r2SCAN+rVV10 run on WTeS [Pnnm, #58] finished: formation energy = -0.48 eV/atom
r2SCAN+rVV10 run on InAl7Sb8 [C2] finished: formation energy = -0.23 eV/atom